DFT results

Formula	Symmetry	Case	Method	Remark	²⁷Al C$_{Q}$ [MHz]
alpha-Al$_{2}$O$_{3}$	R$\bar{3}$c, no. 167	interstitial Au atom, charge 0, spin 1/2, about C1 symmetry, nucleus: Al with 5 O at 1.77 to 1.99 Å, 2.41 Å from the atom with the most spin	DD-PBE0 on HSE06 geometries	this charge is never the stable one; the sign means little, as η is near 1	5.82